Computed values

| crystal | space group | system | method | computed band gap [eV] |
|---|---|---|---|---|
| orthorhombic PtNiSi2 | Pmn2_1 | uniaxial strain ε = +1.5% along [010] | PBE | 0.00 |